First-principles data

When ReSTe3W [P3m1, #156] is calculated with PBE+D3(BJ), the a is 3.352 Å, the c is 13.43 Å, the density is 9.976 g/cm^3 and the mean distance to the closest neighbouring atom is 2.618 Å.

When GeN8Si2Sn3 [Pm, #6] (uniaxial strain ∥ [010]: -1.5%) is calculated with GGA-PBE, the a is 8.336 Å, the b-axis length is 3.156 Å, the c is 8.370 Å, the density is 5.173 g/cm^3, the mean distance to the closest neighbouring atom is 1.851 Å and the smallest first-neighbour distance of nitrogen is 1.733 Å.